Simulation summary

MS-PBEl gives Sc₂TeS (P6₃/mmc, No. 194) an average DOS within approximately ±0.4 eV of the Fermi level of 0.377 states/eV per atom.
r2SCAN gives Al₅Zn₂Ta (C2/m, No. 12) an average DOS within approximately ±0.4 eV of the Fermi level of 0.345 states/eV per atom.
HSE06 predicts that the point defect P_C in SnV₄C₂Se (P6̄m2, No. 187) (1 of 8 replaced) has an average DOS within approximately ±0.4 eV of the Fermi level of 0.389 states/eV per atom.
r2SCAN predicts that the neutral point defect N_C in CrTi₄CN₄ (R3̄m, No. 166) (40 atoms per supercell) has an average DOS within approximately ±0.4 eV of the Fermi level of 0.367 states/eV per atom, a spin polarization around the Fermi energy of -10.37 %, a net μ_spin per cell of 8.403 Bohr magnetons and a max. atomic spin moment m_s of 2.369 Bohr magnetons.
OFR2 predicts that the neutral point defect V_Ir (next to 8 Hf, 4 Ir and 2 Rh) in RhIr₅Hf₆ (P1̄, No. 2) (24 atoms per supercell) has an average DOS within approximately ±0.4 eV of the Fermi level of 0.526 states/eV per atom.
r2SCAN predicts that the neutral point defect V_Zr (site 3 of 3) in AlRu₆Zr₅ (Immm, No. 71) (24 atoms per supercell) has an average DOS within approximately ±0.4 eV of the Fermi level of 0.544 states/eV per atom.
PBEsol gives CoTi₂ (I4/mcm, No. 140) an average DOS within approximately ±0.4 eV of the Fermi level of 1.343 states/eV per atom.
rev-vdW-DF2 predicts that GaAlTi₆C (F4̄3m, No. 216) has an average DOS within approximately ±0.4 eV of the Fermi level of 1.079 states/eV per atom, a spin polarization around the Fermi energy of -3.51 % and a max. atomic spin moment m_s of 0.253 Bohr magnetons.
PBEsol gives a neutral Sb vacancy (site 1 of 2) in Sc4Sb3Te (Cmmm) (32-atom cell) an average DOS within approximately ±0.4 eV of the Fermi level of 0.425 states/eV per atom.
PBEsol gives IrCoZn6 (Pmm2) an average DOS within approximately ±0.4 eV of the Fermi level of 0.431 states/eV per atom.
AM05 gives Pt₉CrNb₂ (P4/mmm, No. 123) an average DOS within approximately ±0.4 eV of the Fermi level of 0.664 states/eV per atom, a spin polarization around the Fermi energy of 37.23 % and a max. atomic spin moment m_s of 3.374 Bohr magnetons.
r2SCAN gives GaZn₂AuCa (Fmm2, No. 42) an average DOS within approximately ±0.4 eV of the Fermi level of 0.422 states/eV per atom, a modulus of rigidity (Hill average) of 19.86 GPa, a modulus of elasticity (Hill average) of 54.64 GPa, a Poisson's ratio ν_H in the Hill approximation of 0.376, a longitudinal wave velocity of the polycrystalline aggregate of 3.655 km s⁻¹ and a polycrystalline transverse sound velocity of 1.630 km s⁻¹.
HISS predicts that the point defect F_O in YLa₂MgO (P4/mmm, No. 123) (1 of 6 replaced) has an average DOS within approximately ±0.4 eV of the Fermi level of 0.700 states/eV per atom.
SCAN+rVV10 predicts that Mo substituting for Sn in A15 Nb3Sn (Pm-3n) (1 in 8) has an average DOS within approximately ±0.4 eV of the Fermi level of 0.966 states/eV per atom.
r2SCAN predicts that the point defect Zr_Ti in CoIrTi₂ (R3̄m, No. 166) (1 of 16 replaced) has an average DOS within approximately ±0.4 eV of the Fermi level of 0.512 states/eV per atom, a net μ_spin per cell of 0.082 Bohr magnetons and a max. atomic spin moment m_s of 1.577 Bohr magnetons.
HISS predicts that MoHf₁₀Ge₅ (Amm2, No. 38) (widely separated impurity pair) has an average DOS within approximately ±0.4 eV of the Fermi level of 0.471 states/eV per atom.
r2SCAN predicts that the neutral point defect Pt_Mg in PdPtTiMg (F4̄3m, No. 216) (32 atoms per supercell) has an average DOS within approximately ±0.4 eV of the Fermi level of 0.708 states/eV per atom.
rVV10 predicts that Ta₂PtTe₆ (C2/m, No. 12) has an average DOS within approximately ±0.4 eV of the Fermi level of 0.300 states/eV per atom, a modulus of rigidity (Hill average) of 12.38 GPa, a modulus of elasticity (Hill average) of 33.07 GPa, a highest zone-center phonon frequency of the computed cell of 190.2 1/cm and a Poisson's ratio ν_H in the Hill approximation of 0.336.
r2SCAN gives Y₅Ge₂O₁₂ (C2/m, No. 12) an average DOS within approximately ±0.4 eV of the Fermi level of 0.639 states/eV per atom.
N12 gives the neutral point defect Ta_Co (site 1 of 2) in AlCo₆Ta (P6̄m2, No. 187) (24 atoms per supercell) an average DOS within approximately ±0.4 eV of the Fermi level of 1.312 states/eV per atom, a spin polarization around the Fermi energy of -6.86 %, a net μ_spin per cell of 3.375 Bohr magnetons and a max. atomic spin moment m_s of 0.422 Bohr magnetons.
r²SCAN+SOC predicts that the point defect Mg_Al in MoSi2-type AlAu₂ (1 of 9 replaced) has an average DOS within approximately ±0.4 eV of the Fermi level of 0.233 states/eV per atom.
mTASK predicts that AgMgF₄ (P2₁/c, No. 14) has an average DOS within approximately ±0.4 eV of the Fermi level of 0.288 states/eV per atom.
r2SCAN gives IrRuCa₂O₆ (C2/m, No. 12) (remark: doubtful: the run may have ended in a false, metastable or unconverged electronic or spin state) an average DOS within approximately ±0.4 eV of the Fermi level of 0.388 states/eV per atom, a spin polarization around the Fermi energy of -15.52 %, a max. atomic spin moment m_s of 1.409 Bohr magnetons and an enthalpy of mixing ΔH_mix from the Cmcm end members CaIrO₃ and CaRuO₃ of -16.27 meV/atom.
HSE06 predicts that Zr6FeGa2 (P-62m) has an average DOS within approximately ±0.4 eV of the Fermi level of 0.807 states/eV per atom.